Computed values

[r2SCAN+U] Nb4GaCu8Y3Sr8O32 (space group Imm2): cell volume per atom = 12 A^3/atom